Computed values

Crystal & Space group & Case & Theory & Shortest La–O bond length, q = +2 [angstrom] & Distance of the La atom from the lattice site, charge +2 [angstrom] & Shortest La–O bond length, q = +1 [angstrom] & Distance of the La atom from the lattice site, charge +1 [angstrom] & Shortest La–O bond length, q = 0 [angstrom] & Distance of the La atom from the lattice site, charge 0 [angstrom] \\
\hline
B-Nb2O5 & C2/c & La on Nb's site & r2SCAN & 2.29 & 0.47 & 2.27 & 0.43 & 2.27 & 0.45 \\